With DFT (r2SCAN), we obtain for Sn at the Σ7 (0001) twist GB in hcp Ru (one solute per 1.33 nm² of GB, occupying the Ru site that is most compressed) (remark: this method missed its lab check) a dopant or impurity segregation energy, bulk Ru substitutional site as zero (negative if trapped) of -0.04 eV.